Calculated properties

Fe2NiSn3 in Cmmm / hybrid DFT (HSE06) (remark: doubtful: the cell isn't fully relaxed) / cell volume per atom: 18.5 Å^3/atom
HfZr2S3Se3, neutral Zr vacancy (site 2 of 2) in a sheet, 27-atom cell / DFT (PBEsol) (remark: doubtful) / electron affinity χ: 4.97 eV
SnSi2N4 in P21/m / DFT (PBEsol) / bulk modulus B: 194 GPa
Sr4CaS5 in I4/mmm, (100) surface plane, 8.4 Å film / optB88-vdW (remark: doubtful: it includes the strain energy of another functional's geometry) / surface energy σ: 1.02 J m⁻²
Rh2Co3 in R-3m, (10-11) surface plane, 4.5 Å film / DFT (r2SCAN) / N(E) within ~0.2 eV of E_F: 0.856 states/eV per atom / spin polarisation near the Fermi level: -61.34 % / maximum spin magnetic moment on a single atom: 2.212 Bohr magnetons
In3GaAl2Sb6 in P2 / DSH / calculated largest eigenvalue gap in the neighborhood of the Fermi level: 0.943 eV / calculated E_LUMO − E_HOMO: 0.943 eV
Zr3TiO8 in Fmm2, Bi substituting for Zr (4-fold site), 1 in 6 / LAK / total spin moment m_s of the cell: 1 Bohr magnetons / maximum spin magnetic moment on a single atom: 0.144 Bohr magnetons
UCu2Si2 in I4/mmm / DFT (PBEsol) / a-axis length: 3.899 Å / length of lattice vector c: 9.939 Å / crystal density: 9.260 g/cm3 / mean nearest-neighbor separation: 2.472 Å / minimum atomic pair distance r_min: 2.328 Å [measured: a = 3.984, c = 9.946 Å (ThCr2Si2 type)]
TaVO5 in Pnma, Br substituting for O (site 1 of 4), 1 in 20 / LDA+U / total spin moment m_s of the cell: 1 Bohr magnetons / maximum spin magnetic moment on a single atom: 0.779 Bohr magnetons
Ti4Ru in R-3m / DFT (r2SCAN) / N(E) within ~0.2 eV of E_F: 0.882 states/eV per atom
SnBiSe in P3m1 / r²SCAN+rVV10 / a-axis length: 4.312 Å / length of lattice vector c: 11.25 Å / crystal density: 7.455 g/cm3 / mean nearest-neighbor separation: 2.902 Å / average spacing between neighboring layers: 11.25 Å
In2Al3P4Sb in Cm / mBEEF / calculated direct gap E_g,dir: 1.858 eV
Fe6AlSi5 in Immm / DFT (PBEsol) / E_form: -0.61 eV/atom
Ba6PdAg5 in Cmmm, (010) surface plane, 16.7 Å film / DFT (r2SCAN) / surface energy σ: 0.45 J m⁻²
CaCuP2, (100)-oriented slab, about 10 Å thick (on the ordered crystal's own axes), with Y for the outermost Ca / HSEsol / net magnetization: 0.01 Bohr magnetons per atom
WGe2 in I4/mmm / DFT (LDA) / N(E) within ~0.2 eV of E_F: 0.288 states/eV per atom / mean carrier speed at the Fermi energy: 4.548 10⁵ m/s